Calculated properties

rock-salt lanthanum arsenide(110) surface, 6.6 Å film | PBE | surface energy 1.17 J/m²
C54 TiSi2 (Fddd), (010) surface, 10.3 Å film | revPBE (remark: doubtful: it includes the strain energy of another functional's geometry) | surface energy 1.76 J/m²
monoclinic AlN2Sc(010) surface (Cm, #8), 15.4 Å film | PET-OMat-S (machine-learned potential) | surface energy 1.56 J/m²
GaAlP2 (R3m), (11-20) surface, 3.9 Å film | PET-OMat-S+D3(BJ) (machine-learned potential) | surface energy 0.91 J/m²
rhombohedral CdS4TeZn4(010) surface (R3m, #160), 8.0 Å film | MACE-MPA-0 (machine-learned potential) | surface energy 0.23 J/m²
monoclinic AgAl3(001) surface (P2/c, #13), 12.1 Å film | PBE | surface energy 0.75 J/m²
h-magnesium oxide(0001) surface, 8.5 Å film | MACE-MPA-0 (machine-learned potential) | surface energy 0.77 J/m²; vs measured: MgO (phase not stated): surface energy 1.2 J/m² (single crystal, 77 K, approximate mean effective surface energy to initiate cleavage, pre-cracked and tested at -196 C, double-cantilever beam cleavage)
La2SbBi (R-3m), (11-20) surface, 4.6 Å film | PET-OMat-S (machine-learned potential) | surface energy 0.72 J/m²
monoclinic Al3SiSnY2(010) surface (Cm, #8), 8.2 Å film | PET-OMAD-S (machine-learned potential) | surface energy 1.12 J/m²
hexagonal CaIn2P2(11-20) surface (P63/mmc, #194), 6.0 Å film | PW91 (remark: doubtful: it includes the strain energy of another functional's geometry) | surface energy 0.84 J/m²
trigonal PtSb2 (platinum diantimonide) (P-3m1, #164), (10-10)-oriented surface, 10.4 Å film | optB88-vdW (remark: doubtful: it includes the strain energy of another functional's geometry) | surface energy 0.81 J/m²
trigonal BaCaGa4P4(11-20) surface (P-3m1, #164), 5.9 Å film | revPBE (remark: doubtful: it includes the strain energy of another functional's geometry) | surface energy 0.72 J/m²
orthorhombic Si4TiW(110) surface (F222, #22), 8.1 Å film | vdW-DF2 (remark: doubtful: it includes the strain energy of another functional's geometry) | surface energy 1.82 J/m²
orthorhombic ZrTiO4 (zirconium titanate) (Pmma, #51), (100)-oriented surface, 5.8 Å film | r²SCAN+D3(BJ) | surface energy 1.09 J/m²
RhPt (P4/mmm), (110) surface, 3.8 Å film | LDA (remark: doubtful: it includes the strain energy of another functional's geometry) | surface energy 2.70 J/m²
B2 CoHf(110) surface (Pm-3m, #221), 8.8 Å film | PBEsol (remark: not the ground state) | surface energy 1.85 J/m²
rock-salt magnesium sulfide(110) surface, 7.3 Å film | PBEsol | surface energy 0.97 J/m²
InAlN2 (P3m1), (11-20) surface, 5.0 Å film | PBE+D4 (remark: doubtful: it includes the strain energy of another functional's geometry) | surface energy 1.82 J/m²
TaSi (P63/mmc), (0001) surface, 9.8 Å film | r2SCAN (remark: doubtful: it includes the strain energy of another functional's geometry) | surface energy 1.30 J/m²
Si2CGe (R3m), (11-20) surface, 3.4 Å film | r2SCAN (remark: doubtful: it includes the strain energy of another functional's geometry) | surface energy 0.44 J/m²
Zr4PtZn (C2/m), (100) surface, 21.7 Å film | PET-OMAD-S (machine-learned potential) | surface energy 2.03 J/m²
tetragonal Mg2N4SiSn(100) surface (I-4, #82), 11.8 Å film | PET-OMat-S (machine-learned potential) | surface energy 2.65 J/m²
trigonal LuF3 (lutetium fluoride) (P-3m1, #164), (11-20)-oriented surface, 3.9 Å film | PET-OMat-S (machine-learned potential) | surface energy 0.16 J/m²
Sn2GeSeTe2 (P3m1), (11-20) surface, 8.5 Å film | PW91 (remark: doubtful: it includes the strain energy of another functional's geometry) | surface energy 0.21 J/m²
monoclinic GePt2Si(001) surface (P21, #4), 5.4 Å film | r²SCAN+D3(BJ)-ATM+SOC (remark: doubtful: it includes the strain energy of another functional's geometry) | surface energy 0.91 J/m²
PdP2 (C2/c), (100) surface, 8.8 Å film | PET-OMAD-S+D3(BJ) (machine-learned potential) | surface energy 1.39 J/m²
trigonal Al2InSb3(11-20) surface (P3m1, #156), 4.4 Å film | PW91 (remark: doubtful: it includes the strain energy of another functional's geometry) | surface energy 0.41 J/m²
β-Y2Si2O7 (C2/m), (110) surface, 16.1 Å film | PBEsol | surface energy 1.05 J/m²
wurtzite cadmium selenide(10-10) surface, 3.8 Å film | MS2 (remark: doubtful: it includes the strain energy of another functional's geometry) | surface energy 0.26 J/m²
orthorhombic AgCuPtZn(110) surface (Pmm2, #25), 8.9 Å film | optB88-vdW (remark: doubtful: it includes the strain energy of another functional's geometry) | surface energy 1.14 J/m²
C40 TaSi2 (P6222), (0001) surface, 11.0 Å film | PBE | surface energy 2.36 J/m²
orthorhombic CoFe3(010) surface (Cmmm, #65), 7.9 Å film | PBEsol | surface energy 2.73 J/m²